First-principles data

ωB97M(2)//PBE0-D3(BJ) run on the gas-phase reaction Hf(MeCp)2Me(OMe) + NH3 → Hf(MeCp)Me(NH2)(OMe) + MeCpH (remark: not checked against measurements) finished: molar enthalpy of reaction, Δ_rH_m, at 298 K = 83.0 kJ/mol
CCSD(T)//PBE0-D3(BJ) run on gas-phase reaction VO(OiPr)3 + HF → VOF(OiPr)2 + iPrOH (remark: not checked against measurements) finished: molar enthalpy of reaction, Δ_rH_m, at 298 K = -4.9 kJ/mol
r2SCAN-D4//ωB97X-D3(BJ) run on gas-phase abstraction Co(tmeda)Cl2 + CH3 → Co(CH3N(CH3)CH2CHN(CH3)CH3)Cl2 + CH4, tmeda: tetramethylethylenediamine (remark: the same calculation in ωB97M-V missed its lab check on transition metals' reaction enthalpies; spin-contaminated) finished: H(products) − H(reactants) at 298 K = -68.3 kJ/mol
r2SCAN+rVV10//PBE0-D3(BJ) run on the gas-phase reaction Ru(cymene)(tmm) → Ru(cymene) + tmm, cymene: p-cymene, tmm: trimethylenemethane (remark: not checked against measurements; a species has a lower, rearranged form) finished: 298 K enthalpy of reaction = 483.9 kJ/mol
PBE0-D3(BJ) run on the gas-phase reaction GeI4 + HF → GeFI3 + HI finished: molar enthalpy of reaction, Δ_rH_m, at 298 K = 33.4 kJ/mol, ΔrS(298 K, 1 bar) = 21 J/(mol K)
r2SCAN-D4//PBE0-D3(BJ) run on the gas-phase reaction Hf(NHiPr)(NMe2)3 → Hf(NH2)(NMe2)3 + propene (remark: not checked against measurements) finished: molar enthalpy of reaction, Δ_rH_m, at 298 K = 70.5 kJ/mol
PBE0-D3(BJ) run on gas-phase reaction GaMe2Cl + HF → GaMeFCl + CH4 finished: molar enthalpy of reaction, Δ_rH_m, at 298 K = -89.8 kJ/mol, ΔrS(298 K, 1 bar) = 2 J/(mol K)
PBE0-D3(BJ)//ωB97X-D3(BJ) run on gas-phase ligand exchange Cu(iPr-amd) + Al(CH3)2Cl → CuCl + Al(iPr-amd)(CH3)2, iPr-amd: N,N'-diisopropylacetamidinate (remark: not checked against measurements) finished: H(products) − H(reactants) at 298 K = -96.7 kJ/mol
RPBE//PBE0-D3(BJ) run on gas-phase reaction CH3C(CH2)NH2 → CH2CCH2 + NH3 (remark: not checked against measurements) finished: 298 K enthalpy of reaction = 101.6 kJ/mol
ωB97M(2)//PBE0-D3(BJ) run on gas-phase reaction Al(CH3CH(CH2)CH3)3 → Al(CH3CH(CH2)CH3)2 + CH3CH(CH2)CH3 (remark: not checked against measurements) finished: 298 K enthalpy of reaction = 337.7 kJ/mol
ωB97M-V//PBE0-D3(BJ) run on gas-phase reaction AlH(CH3)2 → Al(CH3) + CH4 (remark: not checked against measurements) finished: 298 K enthalpy of reaction = 100.5 kJ/mol
ωB97M-V//ωB97X-D3(BJ) run on SiH(CH3)3 + SiH2 → CH3Si(CH3)2SiH3 (insertion, gas phase) finished: H(products) − H(reactants) at 298 K = -215.0 kJ/mol, ΔG_rxn (100 °C, 1 bar) = -159.4 kJ/mol, ΔG_rxn (200 °C, 1 bar) = -144.2 kJ/mol, ΔG_rxn (300 °C, 1 bar) = -129.2 kJ/mol, ΔG_rxn (400 °C, 1 bar) = -114.3 kJ/mol
r2SCAN-D4//PBE0-D3(BJ) run on the gas-phase reaction AsCl3 + HF → AsFCl2 + HCl finished: molar enthalpy of reaction, Δ_rH_m, at 298 K = -1.1 kJ/mol
ωB97M-V//ωB97X-D3(BJ) run on gas-phase formation of InHCl2 and Al(CH3)2Cl from InCl3 and AlH(CH3)2 via ligand exchange (remark: not checked against measurements) finished: H(products) − H(reactants) at 298 K = -86.4 kJ/mol, ΔG_rxn (100 °C, 1 bar) = -89.7 kJ/mol, ΔG_rxn (200 °C, 1 bar) = -91.0 kJ/mol, ΔG_rxn (300 °C, 1 bar) = -92.4 kJ/mol, ΔG_rxn (400 °C, 1 bar) = -93.9 kJ/mol
CCSD(T)//ωB97X-D3(BJ) run on protolytic cleavage of a ligand from Al(CH3)3 by (CH3)3CNH2 yielding Al((CH3)3CNH)(CH3)2 and CH4 in the gas phase finished: H(products) − H(reactants) at 298 K = -101.6 kJ/mol
CCSD(T)//ωB97X-D3(BJ) run on gas-phase addition pathway from MoO2I2 + NH3 to Mo(NH2O)(OH)I2 (remark: not checked against measurements) finished: H(products) − H(reactants) at 298 K = 217.1 kJ/mol
ωB97M-V//ωB97X-D3(BJ) run on gas-phase insertion MoH2Cp2 + SiH2 → MoH(SiH3)Cp2 (remark: this method missed its lab check on transition metals' reaction enthalpies) finished: H(products) − H(reactants) at 298 K = -262.7 kJ/mol, ΔG_rxn (100 °C, 1 bar) = -202.5 kJ/mol, ΔG_rxn (200 °C, 1 bar) = -186.2 kJ/mol, ΔG_rxn (300 °C, 1 bar) = -169.9 kJ/mol, ΔG_rxn (400 °C, 1 bar) = -153.7 kJ/mol
ωB97M-V//PBE0-D3(BJ) run on gas-phase reaction ZrEt(NMe2)3 → ZrH(NMe2)3 + C2H4 (remark: not checked against measurements) finished: molar enthalpy of reaction, Δ_rH_m, at 298 K = 111.8 kJ/mol, free energy change ΔG for the reaction at 298 K, 1 bar = 70 kJ/mol, free energy change ΔG for the reaction at 500 K, 1 bar = 39 kJ/mol, free energy change ΔG for the reaction at 700 K, 1 bar = 9 kJ/mol
ωB97M-V//PBE0-D3(BJ) run on gas-phase reaction cyclo[CH2CH2CH2CH2CH2CH2CHCH] → cyclo[CH2CH2CH2CH2CHCHCHCH] + H2 (remark: not checked against measurements) finished: 298 K enthalpy of reaction = 94.1 kJ/mol
PBE0-D3(BJ) run on gas-phase reaction Cu(iPr-amd) → CuH + CH3CH(CH3)NC(CH3)NC(CH3)CH3, iPr-amd: N,N'-diisopropylacetamidinate (remark: not checked against measurements) finished: 298 K enthalpy of reaction = 134.1 kJ/mol, entropy change of the reaction at 298 K and 1 bar = 159 J/(mol K)
r2SCAN-D4//ωB97X-D3(BJ) run on the gas-phase silylation SiHCl3 + SiH4 → SiH3SiHCl2 + HCl (remark: not checked against measurements) finished: H(products) − H(reactants) at 298 K = 95.8 kJ/mol
RPBE//PBE0-D3(BJ) run on the gas-phase reaction AlH2Br → AlHBr + H (remark: not checked against measurements) finished: 298 K enthalpy of reaction = 316.7 kJ/mol
ωB97M(2)//PBE0-D3(BJ) run on gas-phase reaction GaEt3 + HF → GaEt2F + C2H6 finished: molar enthalpy of reaction, Δ_rH_m, at 298 K = -129.8 kJ/mol
r2SCAN+rVV10//PBE0-D3(BJ) run on gas-phase reaction Cu(Me-amd) → Cu + Me-amd, Me-amd: N,N'-dimethylacetamidinate (remark: not checked against measurements) finished: 298 K enthalpy of reaction = 250.8 kJ/mol
CCSD(T)//ωB97X-D3(BJ) run on the gas-phase ligand exchange MoO2F2 + AlH(CH3)2 → MoH(O)2F + Al(CH3)2F (remark: not checked against measurements) finished: H(products) − H(reactants) at 298 K = -78.7 kJ/mol
r2SCAN-D4//ωB97X-D3(BJ) run on reaction ZrCl4(g) + Si2H6(g) → Zr(SiH3)Cl3(g) + SiH3Cl(g) (remark: not checked against measurements) finished: H(products) − H(reactants) at 298 K = 117.1 kJ/mol
PW6B95-D3(BJ)//ωB97X-D3(BJ) (ωB97X-V for some structures) run on gas-phase oxidative addition Ru(cymene) + HI → RuH(cymene)I, cymene: p-cymene (remark: the same calculation in ωB97M-V missed its lab check on transition metals' reaction enthalpies) finished: H(products) − H(reactants) at 298 K = -274.6 kJ/mol
r2SCAN-D4//PBE0-D3(BJ) run on gas-phase reaction Co(MeCp)(CO)2 + H2 → CoH(CO)2 + MeCpH (remark: not checked against measurements; a ground state's spin is unsure) finished: molar enthalpy of reaction, Δ_rH_m, at 298 K = 257.4 kJ/mol
PW6B95-D3(BJ)//ωB97X-D3(BJ) run on gas-phase reaction MoO2Cl2 + H2O2 → MoO2(OOH)Cl + HCl (remark: the same calculation in ωB97M-V missed its lab check on transition metals' reaction enthalpies) finished: H(products) − H(reactants) at 298 K = 15.4 kJ/mol
ωB97M-V//PBE0-D3(BJ) run on the gas-phase reaction Al(hfac)3 + H2O → Al(OH)(hfac)2 + Hhfac, hfac: hexafluoroacetylacetonato (remark: not checked against measurements) finished: molar enthalpy of reaction, Δ_rH_m, at 298 K = 109.0 kJ/mol, free energy change ΔG for the reaction at 298 K, 1 bar = 86 kJ/mol, free energy change ΔG for the reaction at 500 K, 1 bar = 69 kJ/mol, free energy change ΔG for the reaction at 700 K, 1 bar = 51 kJ/mol
PBE0-D3(BJ) run on the gas-phase reaction Mo(NtBu)2(OtBu)2 → Mo(NtBu)2(OH)(OtBu) + Me2C=CH2 (remark: not checked against measurements) finished: molar enthalpy of reaction, Δ_rH_m, at 298 K = 81.8 kJ/mol, ΔrS(298 K, 1 bar) = 200 J/(mol K)
PW6B95-D3(BJ)//ωB97X-D3(BJ) run on protolytic cleavage of a ligand from NbF5 by (CH3)2NNH2 yielding Nb(CH3N(CH3)NH)F4 and HF in the gas phase (remark: the same calculation in ωB97M-V missed its lab check on transition metals' reaction enthalpies) finished: H(products) − H(reactants) at 298 K = 6.1 kJ/mol